SnCuO2 (P4mm), 2D form, 1 monolayer by r2SCAN+D3(BJ) => density of states within about 0.2 eV of the Fermi energy 0.211 states/eV per atom
LaCuSbO (P4/nmm), (101) surface, t_film = 7.6 Å by DFT-r2SCAN => density of states within about 0.2 eV of the Fermi energy 0.326 states/eV per atom
LaNi2Ge2 (I4/mmm), (100) surface, t_film = 4.2 Å by AM05 => density of states within about 0.2 eV of the Fermi energy 0.849 states/eV per atom
TaNbN (P3m1), (11-20) surface, 6.2 Å film by AM05 => density of states within about 0.2 eV of the Fermi energy 0.756 states/eV per atom
nickel (Fm-3m), (111) surface, t_film = 8.1 Å by LDA (VWN) => density of states within about 0.2 eV of the Fermi energy 1.906 states/eV per atom, spin polarization ratio near the Fermi energy -81.15 %, largest atomic spin magnetic moment 0.696 μB
beta-tin-type indium antimonide (I-4m2) by DFT (LDA) => density of states within about 0.2 eV of the Fermi energy 0.396 states/eV per atom, ⟨v_F⟩ 12.25 10⁵ m/s
alpha-diplatinum silicide by DFT-PBE => density of states within about 0.2 eV of the Fermi energy 0.249 states/eV per atom, ⟨v_F⟩ 10.57 10⁵ m/s
CoFe, (001)-oriented slab, around 8 Å thick, {110} surface in the parent cubic setting, substitutional Ru on the outermost Fe sites by DFT-r2SCAN => density of states within about 0.2 eV of the Fermi energy 0.680 states/eV per atom, spin polarization ratio near the Fermi energy -36.22 %, largest atomic spin magnetic moment 2.954 μB